ClHSZr in No. 160 by HSE06+D3(BJ) => volume 16 Å³/atom
ScTa5 in No. 189, under 1 GPa pressure by optPBE-vdW => volume 19 Å³/atom
barium aluminum niobate (Ba2AlNbO6) in No. 225 by r²SCAN => volume 13 Å³/atom
CoGa4Sc5 in No. 123, -2% biaxial strain parallel to (001) by SevenNet-0 (machine-learned potential) => volume 19 Å³/atom
Ga3Ru7 in No. 12 by GGA-PBEsol => volume 14 Å³/atom
FeSi5 in No. 140, -1% biaxial strain parallel to (001) by GGA-PBEsol => volume 13 Å³/atom
Co5Ti in No. 216, +0.75% biaxial strain parallel to (001) by MACE-MPA-0 (machine-learned potential) => volume 12 Å³/atom
InS6Sc3 in No. 36 by GGA-PBEsol => volume 20 Å³/atom
Fe2Si2U in No. 139 by GGA-PBEsol => volume 14 Å³/atom
Ag2Cu3Sn in No. 38 by PET-OMat-S (machine-learned potential) => volume 16 Å³/atom
AlPRb in No. 12, [010] axis strained uniaxially by -0.8% by HSE => volume 26 Å³/atom
CsK2Au3Sb2 in R-3m by r²SCAN => volume 32 Å³/atom